With PET-OMAD-S (machine-learned potential), we obtain for GaIn3P4 (P-43m) a volume of 24.0 Å3/atom.
With PBEsol, we obtain for a sheet of GaTe a minimum optical phonon frequency ω_min at the Γ point (imaginary modes negative) of 43.03 cm-1.
With RPBE, we obtain for PdPb2 (I4/mcm) an electronic density of states near the Fermi level (within about 0.2 eV) of 0.489 states/eV per atom.
Calculations on GaBN2 (P-62m) with rev-vdW-DF2 yield a volume of 11.5 Å3/atom.